trigonal InAl5P6 (indium aluminum phosphide) in P3m1, neutral vacancy on the P sublattice (site 5 of 6), 48-atom cell
functional: DFT-PBEsol
remark: doubtful: the moment doesn't fit the electron count, so bands are partly filled on this k-mesh
net spin magnetisation per cell: 0.540 μ_B
highest spin magnetic moment among all atomic sites: 0.030 μ_B

ilmenite NiTiO3, Ni-site Ga, 1 in 8
functional: LDA+U
net spin magnetisation per cell: 13 μ_B
highest spin magnetic moment among all atomic sites: 1.670 μ_B

rhombohedral ordered NaCl0.8Br0.2 in R-3m, neutral vacancy on the Cl sublattice (site 1 of 2), 30-atom cell
functional: DFT (LDA)
remark: doubtful: the moment doesn't fit the electron count, so bands are partly filled on this k-mesh
net spin magnetisation per cell: 0.778 μ_B
highest spin magnetic moment among all atomic sites: 0.133 μ_B

tetragonal HgAl2Se4 (mercury aluminum selenide) in I41/amd, neutral antisite Hg on the Al sublattice, 28-atom cell
functional: DFT-PBE
remark: doubtful
net spin magnetisation per cell: 0.448 μ_B
highest spin magnetic moment among all atomic sites: 0.062 μ_B

tetragonal Hf1 O8 Si2 Zr1 in I-4, O-site P (site 1 of 2), 1 in 16
functional: DFT (r2SCAN)
net spin magnetisation per cell: 1 μ_B
highest spin magnetic moment among all atomic sites: 0.292 μ_B

triclinic Ge2 Hf1 N8 Si2 Sn1 in P1, neutral vacancy on the Ge sublattice (site 1 of 2), 28-atom cell
functional: DFT-PBEsol
net spin magnetisation per cell: 2 μ_B
highest spin magnetic moment among all atomic sites: 0.386 μ_B

tetragonal As1 Co2 Cu2 Sb1 in P4mm, neutral vacancy on the Cu sublattice (next to 4 As, 4 Co and 1 Sb), 24-atom cell
functional: DFT-PBE
remark: doubtful
net spin magnetisation per cell: 1.062 μ_B

calcite-type GaBO3, neutral vacancy on the B sublattice, 40-atom cell
functional: LAK
net spin magnetisation per cell: 3 μ_B
highest spin magnetic moment among all atomic sites: 0.777 μ_B